Q: What does ωB97M-V//ωB97X-D3(BJ) give for the gas-phase dissociative electron attachment e⁻ + NbCl5(NMe3) → NbCl4(NMe3) + Cl⁻ (remark: not checked against measurements)?
A: The thermochemical threshold Eth(0 K) is -1.02 eV.

Q: What does rev-vdW-DF2//r2SCAN+rVV10 give for the etch step (*Ge)GeCl3 + HF(g) + H2O(g) → *GeH + GeCl3F(g) + H2O(g) (HF breaking the last Ge-Ge back bond, with H2O as the proton's relay) on H-terminated Ge(111) (one H per surface Ge atom) (1.25 nm² slab model) (remark: not checked against measurements)?
A: The pre-reaction coadsorption energy of the two molecules (negative values indicate binding) is -0.85 eV, the ΔE_rxn with reactants and products at infinite separation is 0.62 eV, the E(adsorbed products) − E(separated reactants) is 0.16 eV and the energy change on desorption of both gaseous product molecules is 0.46 eV.

Task: estimate the r2SCAN+rVV10 result for the ligand transfer F* + Al(CH3)3 → CH3* + AlF(CH3)2, which hands CH3 to a top In atom (originally bonded to 3 O and 3 F) on fluorinated bixbyite In2O3(111), with 3.4 F per nm² (1.78 nm² cell) (remark: not checked against measurements; the reagent may bind far more strongly at the surface's O).
Answer: ΔE_ads before reaction (negative if bound) -1.78 eV

Task: estimate the r2SCAN+rVV10 result for a single Mg adatom on Si(111) passivated by one CH₃ per top-layer Si atom (no reaction with the surface) (remark: this method missed its lab check).
Answer: atomic binding energy to the surface, referenced to the atom in vacuum (positive if bound) 0.11 eV